Calculated properties

With PBEsol, we obtain for Au on Co's site next to a vacancy of Co in hcp Co (P63/mmc) (in the lowest form on its migration path) a local magnetic moment on the solute atom of 0.1 Bohr magnetons and a ΔM_tot (defective minus pristine cell) of -2.8 Bohr magnetons.